Calculated properties

r2SCAN+U run on Ba2 Br8 Ce1 Rb1 (P2/m) finished: total magnetic moment per atom = 0.08 μB/atom
DFT (r2SCAN) run on In8Bi (I4/mmm) finished: imaginary part of the interband dielectric function at 0.5 eV = 130, imaginary part of the interband dielectric function at 0.75 eV = 75, imaginary part of the interband dielectric function at 1 eV = 65, imaginary part of the interband dielectric function at 1.25 eV = 40, imaginary part of the interband dielectric function at 1.5 eV = 33, imaginary part of the interband dielectric function at 2 eV = 19